Task: estimate the r²SCAN molecular dynamics result for the recoil ejection of ZrBr2 from the surface of bromine-modified monoclinic ZrO₂(-111) (formerly bare, O substituted by 2 Br, 5.3 per nm²) (Zr at z_top − 1.93 Å (z_top = highest atom), ZrBr₂ kicked as one unit along the outward normal, bonded to the surface via 2 Zr-O and 2 Zr-Br, A = 1.33 nm², T = 0 K) (remark: not checked against measurements; it probably comes clear as an ion, and the cost of making it neutral is counted; may be off, as the trajectory didn't conserve energy well).
Answer: outward kinetic energy left to the fragment of 1 Zr, 3 Br and 1 O once it has escaped (estimated after a recoil of 12.04 eV) 0.53 eV